{"compound": "gaseous MgCpCl", "system": "name: chloro(cyclopentadienyl)magnesium", "method": "ωB97M-V//ωB97X-D3(BJ)", "weight of Mg-centered 3s orbitals in the relaxed anion's excess-electron orbital [%]": 66, "weight of Cl-centered 3p orbitals in the relaxed anion's excess-electron orbital [%]": 6, "contribution from outside the free atoms' occupied shells to the extra electron's orbital in the optimised anion [%]": 22, "rms radius of the added electron's orbital at the anion equilibrium geometry [Å]": 2.5}